First-principles data

compound; case; method; remark; C_Q (e²qQ/h) of ¹¹⁵In [MHz]; asymmetry ηQ of the quadrupole coupling tensor
amorphous InGaZnO4 (cooled at 270 K/ps); "In atom (bonded to 6 O; to 5 O without the defect; 3.20 Å from the defect) at an O vacancy holding two H (charge +2; as one H on metal and a hydroxyl; the missing O was bonded to 3 Zn; nearest metals Zn at 1.8 Å, Zn at 2.2 Å, Zn at 2.5 Å, Zn at 3.2 Å and In at 3.7 Å)"; r2SCAN meta-GGA; "such values missed their lab check, which had only other elements; a learned potential made the glass"; -189; 0.76